We ran r²SCAN on cubic TiCoIrAl (space group F-43m) and found that its bulk modulus is 210 GPa. When orthorhombic Tl2AuTaS4 (space group Fddd) is calculated with r2SCAN+rVV10, the electrons per atom (filled shells, Tl 6s) is 1.9, the band centre from the valence band top (filled shells, Tl 6s) is -4.27 eV, the electrons per atom (filled shells, Tl 6p) is 0.9, the electrons per atom (filled shells, Au 5d) is 9.5, the band centre from the valence band top (filled shells, Au 5d) is -3.54 eV and the electrons per atom (filled shells, Ta 5d) is 3.8.